r2SCAN ΔSCF predicts that the point defect Co_i in α-Al2O3 (R-3c, rhombohedral) (charge +3, atom: Co with 6 O at 1.88 Å and 2 Al at 2.26 Å, part of the defect) (remark: such values missed their lab check, which had only other elements) has a Co 2p core-level binding energy shift relative to substitutional Co on the Al site in charge state 0 of 1.69 eV, a Co 2p BE shift due to initial-state effects, relative to the Co-on-Al defect at q = 0 of 1.86 eV and a final-state contribution to the Co 2p core-level shift relative to Co on the Al site in charge state 0 of -0.17 eV.